Simulation summary

r2SCAN predicts that Si diffusion along the Σ3 (110) twist grain boundary in bcc W (remark: this method missed its lab check) has an energy penalty for substitutional occupancy by Si relative to its most stable state there of 0.00 eV and a relative stability of the Si_W–V_W pair (energy above the most stable Si state there) of 2.60 eV. RPBE gives Si migration along the fcc Al Σ11 (332)[1-10] symmetric tilt GB (remark: the same calculation in r2SCAN missed its lab check) an energy penalty for substitutional occupancy by Si relative to its most stable state there of 0.00 eV, a relative stability of the Si_Al–V_Al pair (energy above the most stable Si state there) of 0.35 eV and a relative energy of the Si interstitial or interstitialcy, referenced to the most stable Si state there of 0.11 eV. PBEsol gives Si transport along the (10-13)/[1-210] symmetric tilt grain boundary in hexagonal close-packed Ru (remark: the same calculation in r2SCAN missed its lab check) an energy penalty for substitutional occupancy by Si relative to its most stable state there of 0.00 eV, a relative stability of the Si_Ru–V_Ru pair (energy above the most stable Si state there) of 1.98 eV and a relative energy of the Si interstitial or interstitialcy, referenced to the most stable Si state there of 1.62 eV.